Cu₆TaVZn₄ in I4/mmm
functional: HSE06
bulk modulus: 130 GPa